{"compound": "BaPtF6 (barium hexafluoroplatinate)", "space_group": "R-3, rhombohedral", "method": "Slack's formula on r2SCAN's elastic constants", "κ_lat at 300 K from Slack's equation [W m⁻¹ K⁻¹]": 3.1}
{"compound": "Ag3Sn", "space_group": "Pm-3m", "method": "linear response in PBEsol", "EPC constant λ": 0.37}
{"compound": "CdGa2I2Br6", "space_group": "P-3, trigonal", "method": "r2SCAN, averaged at 300 K", "mean hole effective mass m_h* [mₑ]": 2.69}
{"compound": "Ti2WC2N", "space_group": "P6_3/mmc, hexagonal", "method": "r²SCAN", "net magnetic moment μ [μ_B/atom]": 0.00}